First-principles data

Formula  Space group  Theory  G [GPa]  Young's modulus of elasticity [GPa]
La2Pd4Ge3As  P4mm  r2SCAN  44  118